{"compound": "Br₃FeTl(010) slab", "space_group": "Pnma, No. 62", "system": "7.6 Å film", "method": "TM", "largest spin moment on one atom [μB]": 3.387}